{"compound": "Hf-O bond breaking by OH⁻(aq) in HfO2 modeled as a Hf(OH)3-OHf(OH)3 cluster", "system": "hydrolytic pathway, 1 M etchant, 4 added explicit waters", "method": "r²SCAN-D4/SMD//B3LYP-D4", "remark": "this method missed its lab check; includes the metal's uptake of water; the metal may hold too few waters; forms with a further bridge, which can be much lower, were left out", "free energy of the pre-reaction complex with respect to the isolated reactants at 25 °C [kJ/mol]": -145.0, "activation free energy ΔG‡ for breaking the Hf-O bond at 25 °C (referenced to infinitely separated reactants) [kJ/mol]": -90.7, "Gibbs free energy of the product complex relative to the separated reactants at 25 °C [kJ/mol]": -128.2}
{"compound": "the reaction MoOCl4* → MoOCl3* + Cl* on Si-terminated tetragonal MoSi2(112) precovered with 6.5 Cl per nm²", "system": "1.24 nm² cell", "method": "harmonic transition-state theory on rev-vdW-DF2", "remark": "this method missed its lab check on clean surfaces' barriers; the saddle has no imaginary mode on a rigid slab; the surface itself rearranges; the layer rearranges into a higher form than its reference, and a lower one may exist; may include a further rebuilding of the surface; any barrier to entering the layer is left out; may be too fast, as any rise to the separated fragments isn't counted", "log10 of the reactive uptake coefficient at 300 °C, excluding site blocking by the layer": -2.6}
{"compound": "AlRu", "space_group": "Pm-3m", "system": "Rh-for-Al substitution (Rh_Al), Δμ_i ≤ 0 and vacancy E_f ≥ 0 as the only bounds on the rich limits, no limits from other compounds", "method": "DFT-r2SCAN", "remark": "not checked against measurements", "Rh impurity formation energy in the Ru-rich limit, referenced to bulk Rh [eV]": 0.88, "Rh impurity formation energy in the Al-rich limit, referenced to bulk Rh [eV]": 2.31}
{"compound": "theta-Al2O3", "system": "complex of a vacant O site and a F-for-O substitution (Va_O–F_O), charge 0, spin 1/2, on the O site with 3 Al at a mean 1.83 Å and the O site with 3 Al at a mean 1.79 Å, about C1 symmetry, nucleus: Al with 3 O at 1.78 to 1.84 Å and 1 Al at 2.46 Å, 2.46 Å from the atom with the most spin", "method": "DFT-HSE06", "remark": "the isotropic part lacks core polarization", "isotropic ²⁷Al HFCC [MHz]": 276, "²⁷Al anisotropic hyperfine constant b (A∥ = a + 2b) [MHz]": 19.4}
{"compound": "a free-standing (010) film of 6 cation layers cut from polar orthorhombic (Pca21) ZrO2", "system": "polar axis c, with 2 HF taken up on each face per 27 Å² cell", "method": "r²SCAN+rVV10", "remark": "not checked against measurements", "mean Bader charge of the cations in cation layer 1, counted inward from the surface and averaged over the two faces [e]": 2.72, "mean Bader charge of the cations in cation layer 2, counted inward from the surface and averaged over the two faces [e]": 2.68, "mean Bader charge of the cations in cation layer 3, counted inward from the surface and averaged over the two faces [e]": 2.68}
{"compound": "4H-SiC", "space_group": "P63mc", "system": "As on Si's site next to B on C's site, 4H polytype, charge +1, spin 1/2, on the quasi-cubic site of C and the quasi-cubic site of Si, about C1 symmetry, nucleus: Si with 4 C at 1.88 to 1.91 Å, 4.77 Å from the atom with the most spin", "method": "DD-PBE0 on HSE06 geometries", "remark": "probably depends on the cell's size", "∫(ρ↑ − ρ↓) dV over the atom's Voronoi cell [electrons]": 0.012}
{"compound": "CH3CH(CH3)OH adsorbed on Ir(111) precovered with 3.1 acac per nm²", "system": "1.61 nm² cell, acac: acetylacetonate", "method": "rev-vdW-DF2", "remark": "this method missed its lab check on clean surfaces; the layer has a lower arrangement that the search missed; the search may have missed a lower arrangement of the layer", "adsorption energy (negative values indicate binding) [eV]": -0.53}
{"compound": "wurtzite GaN", "space_group": "P63mc", "system": "Cd on Ga's site next to interstitial F, charge -1, spin 1/2, about C1 symmetry, nucleus: Ga with 4 N at 1.93 to 1.95 Å, 4.54 Å from the atom with the most spin", "method": "DD-PBE0 on HSE06 geometries", "⁶⁹Ga quadrupolar coupling constant C_Q [MHz]": -5.22, "∫(ρ↑ − ρ↓) dV over the atom's Voronoi cell [electrons]": 0.007}
{"compound": "α-Ga2O3", "system": "interstitial Si atom (Si_i), defects of charge +4, no scattering by free electrons or holes, mean over crystal directions", "method": "PBEsol (partly with r²SCAN force constants) + T-matrix and Boltzmann transport", "remark": "the same calculation in r2SCAN missed its lab check on dopants that give free carriers; the defect's scattering is probably a little low", "κ_ph (T = 300 K, n_def = 1 × 10¹⁷ cm⁻³) [W/(m K)]": 15.2, "lattice component of the thermal conductivity at 300 K with 1 × 10¹⁸ defects per cm³ [W/(m K)]": 15.2, "κ_lat(300 K) at a defect concentration of 1×10¹⁹ cm⁻³ [W/(m K)]": 14.5, "phonon thermal conductivity at 300 K and a defect density of 1 × 10²⁰ cm⁻³ [W/(m K)]": 11.0, "κ_L at 300 K with 1 × 10²¹ defects/cm³ [W/(m K)]": 5.54}
{"compound": "ZrSiO4 with an amorphous structure", "system": "one Ne atom, lowest-energy interstitial site of one cell, centre 2.48 Å from the nearest pristine host atom, shortest contact with the host Ne···O 2.60 Å", "method": "r²SCAN on r²SCAN+rVV10 geometries", "remark": "not checked against measurements; a learned potential made the glass", "insertion energy (from the gas phase, negative when bound) [eV]": 0.09}
{"compound": "Mo", "space_group": "Im-3m", "system": "Mn-O pair (Mn on Mo's site and interstitial O), 108-site supercell, 1.88 Å apart, sharing no host neighbours, O beside 5 Mo", "method": "DFT-r2SCAN", "change in relaxation volume upon pair formation [Å^3]": -2.0, "largest displacement among the host lattice atoms [Å]": 0.29, "q_Bader(Mn) [e]": 0.34, "shortest Mn-Mo interatomic distance [Å]": 2.59, "off-centre shift of manganese relative to its lattice site [Å]": 0.41, "q_Bader(O) [e]": -1.28}
{"compound": "c-Si", "system": "complex of a substitutional B atom and a substitutional Al atom (B_Si–Al_Si), total magnetic moment 1 μB for q = -1 and 0 μB for q = -2", "method": "HISS + one-dimensional multiphonon theory with HSE06 coupling", "remark": "the pair isn't bound at some charges; other routes probably dominate; such values missed their lab check badly, and real capture can be far faster", "direct multiphonon electron capture cross-section at 300 K, charge state -1 [cm²]": 8e-20}
{"compound": "O interstitial near the Si2N2O–Si(001) interface", "system": "2.6 Å from interface 2 in a-Si2N2O, bonded to 3 Si for q = 0 and to 3 Si for q = -2", "method": "DFT-HSE06", "remark": "one site in one model", "net spin moment, q = -2 [Bohr magnetons]": 0.00, "length of the shortest bond formed by the O atom, with Si, charge state -2 [Å]": 1.780, "atomic charge of O in the intrinsic atomic orbital basis, charge state -2 [e]": -0.92}
{"compound": "hydroxylated (101) face of α-cristobalite SiO2 with 4.9 OH nm⁻² present as single silanols", "system": "band of the torsion of OH bonded to Si (one mode per cell) at the reacting site after the step Ge-O-H* + HfCl4 → Ge-O-HfCl3* + HCl (earlier: GeCl4 binds at O-H and loses Cl as HCl, then H2O replaces the grafted group's Cl with OH, releasing HCl (three times)), in-plane cell area of 1.6 nm²", "method": "r²SCAN+rVV10", "remark": "such values missed their lab check in r2SCAN+rVV10; the product may have lower forms; less sure, as it couples to atoms that were held", "harmonic frequency ω [1/cm]": 544, "harmonic wavenumber ν̃ of the deuterated analogue (D instead of H) [1/cm]": 404}
{"compound": "the reaction CH3N(CH)CH2* → CH3NCH2* + CH* on Al-terminated NiAl(100)", "method": "rev-vdW-DF2", "C-N bond length in the transition state (breaking bond) [Å]": 2.53, "magnitude of the TS imaginary frequency with the slab atoms held fixed [1/cm]": 247, "net Bader charge of the adsorbate at the transition state [e]": -2.65, "zero-point energy correction to the forward activation energy [eV]": -0.12}
{"compound": "Si-O bond-breaking step in the wet etch of Si(CH3)2(OH)-OSiH3 (low-k organosilicate glass cluster model) by aqueous HF with H3PO4", "system": "3 additional explicit water molecules, 1 M preassociated etchant, associative pathway", "method": "ωB97M-V/C-PCM//B3LYP-D4", "remark": "this method missed its lab check", "effective activation Gibbs energy at 25 °C (maximum rise above the lowest preceding minimum, reactants included) [kJ/mol]": 83.0, "log₁₀(k_TST/s⁻¹) per bond (25 °C, [preassociated etchant] = 1 M)": -1.7}